Calculated properties

cubic NbFe2In (Fm-3m), (110)-oriented surface, 4.3 Å film | HISS | largest spin moment on one atom 3.289 μB
orthorhombic ScRhSi3 (Cmmm), Rh-site Pt, 25% Pt | TM | density of states within about 0.4 eV of the Fermi level 0.389 states/eV per atom
Mg5Rh6Cu (Immm), (001) surface, 19.4 Å film | HSE12 | work function 4.28 eV
trigonal NiSiP2 (P3m1), Si-site Sn, 11.1% Sn | HISS (remark: doubtful: this method may have relaxed the cell to another structure than the given one) | density of states within about 0.4 eV of the Fermi level 0.168 states/eV per atom
Y4PtZn2Al (R-3m) | PET-MAD-S 1.6 (machine-learned potential) | formation energy -0.67 eV/atom
YFe2GeP (I4mm), neutral Y vacancy, 25-atom cell, from the pure elements | MACE-MPA-0 (machine-learned potential) | formation energy 3.83 eV
orthorhombic BaNCOI (Pnma), (001)-oriented surface, 17.7 Å film | HSE12s | ionization energy 6.42 eV
HfNb3O6 (R-3), Y substituting for Hf, 1 in 4 | HSE (remark: doubtful) | net spin moment of the cell 1 μB
InGaWO6 (P-421m), (100) surface, 7.0 Å film | PET-OMat-S (machine-learned potential) | surface energy 0.92 J/m2
tetragonal titanium monotelluride (I41md), neutral vacant Te site, 36-atom cell | HSE | theoretical gap between filled and empty levels 0.026 eV
tetragonal Ir3PtAl4 (P4/mmm), (110)-oriented surface, 10.3 Å film | MS-PBEl | work function 5.04 eV
orthorhombic Y4Zn3Al (Pmmm), neutral vacant Y site (next to 2 Al and 6 Zn), 32-atom cell | GGA-PBEsol | density of states within about 0.4 eV of the Fermi level 0.820 states/eV per atom